With HSE06 hybrid DFT, we obtain for ZnO2 in Pa-3 (+2% uniaxial strain along [110]) a theoretical E_g (direct) of 4.485 eV and a 50th-percentile optical transition energy of 11.88 eV.
With DFT (PBEsol), we obtain for BaPt₂Si in P6₃/mmc, #194 a bulk modulus of 88 GPa.
When unstrained YSi2 (phase not stated) is measured, the band gap is 0 eV (metallic, no gap). Calculations on ThSi2-type YSi₂ in I4₁/amd, #141 (ε_biax = -0.5% in the (110) plane) with HSE06 hybrid DFT yield a theoretical band gap E_g of 0.00 eV.
Calculations on Mn2Mo3Pt2Ni3 in P4/mmm with r²SCAN-L yield a DOS near E_F (about ±0.2 eV) of 0.758 states/eV per atom, a spin polarization P close to the Fermi level of -1.47 % and a largest atomic spin magnetic moment of 3.615 μB.
With PBEsol+DMFT, we obtain for SrV₃O₈ in P2₁/m, #11 a largest paramagnetic-state d-shell local moment at long times of 0.915 μB and a max. instantaneous d moment of 1.593 μB.
With HSE06+D3(BJ), we obtain for C10H14O4Pt in P-1 a theoretical E_g (direct) of 3.754 eV.
With r2SCAN meta-GGA, we obtain for LaCo₂P in Cmmm, #65 (spins antiparallel between neighbouring (100) planes) a DOS near E_F (about ±0.4 eV) of 0.651 states/eV per atom and a largest atomic spin magnetic moment of 0.737 μB.
Calculations on PdNi₂Si₆ in I4/mmm, #139 with DFT-LDA yield a DOS near E_F (about ±0.2 eV) of 0.316 states/eV per atom.